Calculated properties

compound, case, method, Zr Bader charge q (ground state) [e], shift in the QTAIM atomic charge of Zr from its value in the defect-free crystal [e]
monoclinic zirconium dioxide, "complex of a Cl substitutional on O and an O monovacancy, charge -1, on the O site with 3 Zr at 2.05 to 2.16 Å, atom: Zr with 5 O at 2.13 to 2.34 Å and 1 Cl at 2.43 Å, 2.1 Å from the defect", DFT (r2SCAN), 1.85, -0.81